1. Mo4Si7 (#116): r2SCAN ρ 6.08 g/cm3, ΔE vs. competing phases 160 meV/atom, atomization energy per atom 5.32 eV atom⁻¹, DOS at the Fermi level 0.45 per eV per atom
2. HfNb3S6 (#182), He in an interstitial position: r2SCAN binding energy of a single interstitial He atom -0.65 eV, volume change on inserting one He atom 5.0 Å³, change in total cell magnetisation on addition of one helium atom 0.12 μ_B
3. CeYN2 (#166): PBEsol ρ 7.15 g/cm3, ΔE vs. competing phases 14 meV/atom, DOS at the Fermi level 0.74 per eV per atom
4. ScAu2Ga (Amm2): r2SCAN ρ 11.28 g/cm3, ΔE vs. competing phases 132 meV/atom, atomization energy per atom 3.99 eV atom⁻¹, DOS at the Fermi level 0.41 per eV per atom
5. (101) ordered Hf1.5Ti0.5O3 surface (#35): r2SCAN surface energy σ 1.65 J m⁻²
6. Mg8TiHg7 (I4/mmm): r2SCAN rigidity modulus 25 GPa, Young's modulus 65 GPa
7. Hf3GeNbO6(AsO4)3 (Cm): HSE06 calculated min. direct gap 4.91 eV, calculated band gap including spin-orbit coupling 4.67 eV
8. La2Lu3YMoSb2 (#187): r2SCAN rigidity modulus 37 GPa, Young's modulus 93 GPa
9. (NS2)(AsF6) (C2/m): HSE06 calculated min. direct gap 3.34 eV
10. GdSc30NbTe16S32 (P1): r²SCAN+rVV10 (remark: the magnetic order is undecided) maximum atomic magnetic moment μ_max 6.93 μ_B, saturation magnetization 0.03 T, energy of the lowest non-ferromagnetic order relative to the ferromagnetic state -6 meV per magnetic atom
11. OsSbO4 (#15): r2SCAN total magnetic moment per atom 0.00 μB per atom
12. (11-1) In2GeTe6 surface (#15): r²SCAN+rVV10 surface energy σ 0.19 J m⁻²
13. Nb3Bi2N (#139): r2SCAN atomic volume 20.9 Å³ per atom
14. (010) ordered In0.25Al0.75P surface (#26): r2SCAN surface energy σ 1.09 J m⁻²
15. Pb2Mn5O12 (#2): r²SCAN+U+rVV10 total magnetic moment per atom 0.79 μB per atom
16. M-yttrium orthotantalate: r2SCAN total magnetic moment per atom 0.00 μB per atom
17. HfMnSi (Pnma): r2SCAN rigidity modulus 105 GPa, Young's modulus 251 GPa
18. Ce7Y2Pt2Pa2O24 (Imm2): r2SCAN atomic volume 13.2 Å³ per atom
19. LiUO3Cl (Imma): r²SCAN+rVV10 atomic volume 18.3 Å³ per atom
20. RhTaO4 (#13): r2SCAN atomic volume 11.2 Å³ per atom
21. (0001) Zr2Cu2As3 surface (#194): r2SCAN work function φ 4.51 eV
22. Li8Co8C32O31Se (#160): r2SCAN formation energy from the elements -0.80 eV atom⁻¹
23. CaNi5Pt42 (C2/m), (001) surface: r2SCAN surface energy σ 1.25 J m⁻²
24. Rb2CuScF6 (#225), nonmagnetic calculation: r²SCAN+U formation energy from the elements -3.17 eV atom⁻¹
25. Zr7AgGa2 (#123): PBEsol ρ 7.49 g/cm3, ΔE vs. competing phases 13 meV/atom, DOS at the Fermi level 0.81 per eV per atom
26. Cs11Sb3O13 (P1): r2SCAN bulk modulus K 18 GPa
27. aluminium iodate (#173): HSE06 calculated VBM–CBM gap 4.94 eV
28. ScSiTe (#129), nonmagnetic calculation: r2SCAN atomic volume 21.5 Å³ per atom
29. Ho2PdSn6 (#65): r2SCAN formation energy from the elements -0.54 eV atom⁻¹
30. Sc17TaMo2TcO36 (#1): r2SCAN formation energy from the elements -3.45 eV atom⁻¹
31. LiOH·H2O (#20): r²SCAN+rVV10 total magnetic moment per atom 0.00 μB per atom
32. HgWSe2 (#194): HSE06 with spin-orbit coupling Eg,dir − Eg (HSE06+SOC) 0.34 eV, SOC-induced band gap narrowing (HSE06) 0.17 eV